[r²SCAN] La₃Y₂AlO₉ (P3m1): conduction-band effective mass = 0.87 m_0
[rVV10] LiH₄PCO₃ (P2₁/c), under uniaxial strain of +2.4% in the [010] direction, other dimensions fixed: conduction-band effective mass = 0.60 m_0
[r²SCAN+SOC] LaTaO₄ (Pbca), -1.2% (001) biaxial strain: conduction-band effective mass = 0.52 m_0
[r²SCAN] Ga3Al2P4Sb (Imm2), +4.5% biaxial strain in the (001) plane, other dimensions held: conduction-band effective mass = 0.13 m_0
[MVS] Sn₃Si₂GeN₈ (Cm), 2.5 GPa: conduction-band effective mass = 0.31 m_0
[PBEsol] NaP3O4Br2 (Amm2): conduction-band effective mass = 0.34 m_0
[PBEsol+D3(BJ)] orthorhombic ZnGeN₂, -1% [001] uniaxial strain: conduction-band effective mass = 0.18 m_0
[LMBJ] CaMg₂P₂ (I4/mmm) (remark: doubtful): conduction-band effective mass = 0.33 m_0
[r²SCAN] YSc₆InN₈ (C2/m), +3% (001) biaxial strain: conduction-band effective mass = 0.32 m_0
[optPBE-vdW] zinc blende BeS, +0.75% (111) biaxial strain: conduction-band effective mass = 0.38 m_0
[r²SCAN] NaYCo₄O₈ (F4̄3m), -1% (001) biaxial strain (remark: doubtful): conduction-band effective mass = 1.06 m_0
[HSE06] Sn₂H₂Cl₄ (P2₁/c), 0.5 GPa (remark: doubtful): conduction-band effective mass = 1.34 m_0
[PBEsol+D3] BaMgLa₂O₅ (Immm): conduction-band effective mass = 0.82 m_0
[PBEsol] BeSnPAs (I2₁2₁2₁): conduction-band effective mass = 0.30 m_0
[PBEsol] LaSn₂BiO₆ (R3̄), under uniaxial strain of +1.5% in the [112̄0] direction, other dimensions fixed: conduction-band effective mass = 0.93 m_0
[HSE06] NaRhS₂ (P3̄m1): conduction-band effective mass = 0.39 m_0
[r²SCAN+D3(BJ)] C₂₄H₁₆S₂ (P2₁/c), 1 GPa: conduction-band effective mass = 1.94 m_0
[mBJ] POCl3 (Pmn21) (remark: doubtful): conduction-band effective mass = 3.97 m_0
[PBEsol+D3] Rb₂CaMgSb₂ (P4̄m2), -0.5% [001] uniaxial strain: conduction-band effective mass = 0.15 m_0
[HSE06+D3] CSe2 (Pbcn) (remark: doubtful): conduction-band effective mass = 1.25 m_0
[HSE06] Cu2AlBSe4 (I-4): conduction-band effective mass = 0.24 m_0
[r²SCAN] MgZn₆S₇ (R3m): conduction-band effective mass = 0.20 m_0
[r²SCAN] scheelite SrWO₄ (I4₁/a), -3% [110] uniaxial strain (remark: doubtful): conduction-band effective mass = 3.22 m_0
[HSE06] tetragonal scheelite LuNbO₄, +1.6% (001) biaxial strain: conduction-band effective mass = 2.10 m_0